First-principles data

With DD-RSH-CAM, we obtain for the Ce_Si defect in N2 O1 Si2 (Cmc2₁) a distance from the Ce atom to its nearest neighbour, O (charge +4) of 1.99 Å, a displacement of the Ce atom from the lattice site (charge +4) of 2.51 Å, a distance from the Ce atom to its nearest neighbour, O (charge +3) of 2.13 Å, a displacement of the Ce atom from the lattice site (charge +3) of 2.52 Å, a distance from the Ce atom to its nearest neighbour, O (charge +1) of 1.98 Å and a displacement of the Ce atom from the lattice site (charge +1) of 1.00 Å.